First-principles data

Q: What does our DFT code (LDA) give for F/Si(111) at +1% strain?
A: The grafting energy E_graft is -0.849 eV per site and the ionisation potential is 6.59 eV.

Task: estimate the PBEsol result for Ba5Pd4As4 (Immm, orthorhombic).
Answer: formation energy -0.9 eV atom⁻¹

Q: What does r²SCAN give for CsNaPd4As4(100) (Pmc21, orthorhombic) (a different cut)?
A: The surface energy γ is 0.4 J m-2.

Q: What does HSE06 give for ZnSiCl (P-3m1, trigonal)?
A: The calculated smallest direct band-gap energy E_g,dir is 1.52 eV.

Task: estimate the r²SCAN result for the point defect He_i in Ti5Nb5Ge6 (Cm, monoclinic).
Answer: He binding energy (one added atom) -3.16 eV, lattice volume expansion due to a single helium interstitial 4.6 Å3 and change in total magnetic moment of the cell on adding one He atom 0.00 μB

Q: What does PBE give for H3C–Si(O)–Si–NH2 dimers at +0.72% strain?
A: The E_strain + E_steric is 1.06 eV per dimer and the ionization energy (IE) is 3.98 eV.

Q: What does r²SCAN give for the (111) surface of LiLu2Os (Fm-3m) (another cut)?
A: The surface energy γ is 1.3 J m-2.

Task: estimate the r²SCAN+rVV10 result for Be3Te2I2 (I-42d, tetragonal).
Answer: total magnetic moment per atom 0.0 μ_B/atom

Q: What does VASP (PBEsol with hybrid band edges) give for ZnTe with 35% CdTe, doped with 10^20.2 cm⁻³ As, grown at 550 °C with anion share 0.25?
A: The log10 of the hole concentration in cm⁻³ is 19.34, the E_A − E_V is 0.0577 eV, the compensating charge density (log10 of the value in cm⁻³) is 19.88 and the dopant supersaturation is 0.555 eV.

Task: estimate the r²SCAN+rVV10 result for LaBSe3 (P21/c, monoclinic).
Answer: formation energy -1.3 eV atom⁻¹

Q: What does r²SCAN+rVV10 give for LaInTe2 (R-3m)?
A: The ρ_calc is 5.77 g cm⁻³, the energy relative to competing phases is 104 meV per atom and the cohesive energy of the solid is 4.17 eV atom⁻¹.

Q: What does r²SCAN give for Tm2AlSi2(011) (Immm, orthorhombic)?
A: The work function Φ is 3.6 eV.

Task: estimate the HSE06 result for Mg3PN (Pnma, orthorhombic).
Answer: calculated smallest direct band-gap energy E_g,dir 2.37 eV

Task: estimate the r²SCAN+rVV10 result for H2Si2O3 (P321, trigonal).
Answer: ρ_calc 1.76 g cm⁻³, energy relative to competing phases 43 meV per atom and cohesive energy of the solid 5.19 eV atom⁻¹
As measured, H2Si2O3 (R-3) has a density of 1.88 g/cm³ (293 K).

Q: What does r²SCAN+rVV10 give for PaTe(110) (Pm-3m, cubic)?
A: The work function Φ is 3.2 eV.

Task: estimate the DFT code (r²SCAN) result for ZnTe grown at 800 °C with anion share 0.38, incorporating 10% CdTe and 10^16.67 phosphorus atoms per cm³.
Answer: log10 of the hole concentration in cm⁻³ 17.75, log10 of the solubility limit in cm⁻³ 19.97 and dopant supersaturation -1.15 eV

Task: estimate the VASP (PBEsol with hybrid band edges) result for GaSb (dopant: Zn, doping density: 10^19.95/cm³, growth: 700 °C at anion share 0.9).
Answer: log10 of the hole concentration in cm⁻³ 19.95, E_A − E_V 0.0107 eV, log10 of the solubility limit in cm⁻³ 20.48 and dopant supersaturation -0.312 eV

Q: What does r²SCAN give for ScCo4B4 (I41/acd, tetragonal)?
A: The ρ_calc is 6.50 g cm⁻³, the energy relative to competing phases is 2 meV per atom, the cohesive energy of the solid is 5.74 eV atom⁻¹ and the density of states at the Fermi level is 0.27 per eV per atom.

Task: estimate the HSE06 result for chalcopyrite CuGaSe2 (I-42d).
Answer: calculated smallest direct band-gap energy E_g,dir 1.41 eV
As measured, CuGaSe2 (I-42d) has a band gap of 1.65 eV (chalcopyrite, direct).

Task: estimate the PBE result for Y2PdCu(111) (Fm-3m, cubic).
Answer: work function Φ 3.0 eV

Q: What does r²SCAN give for the neutral point defect V_O in alpha-AlAsO4 (O-rich)?
A: The E_f is 3.5 eV.

Task: estimate the r²SCAN+rVV10 result for LiMgVO4 (Cmcm, orthorhombic).
Answer: formation energy -2.8 eV atom⁻¹

Q: What does r²SCAN give for hexagonal La2O3 (P-3m1, trigonal)?
A: The formation energy is -3.7 eV atom⁻¹.
When it is measured, the formation enthalpy is -1793.7 kJ/mol (A-type, 298 K).

Task: estimate the DFT code (r²SCAN) result for Ga-doped GeSi (10% Si, [Ga] = 10^19.8 cm⁻³) grown at 900 °C.
Answer: log10 of the hole concentration in cm⁻³ 19.80, E_A − E_V 0.0116 eV and log10 of the solubility limit in cm⁻³ 20.92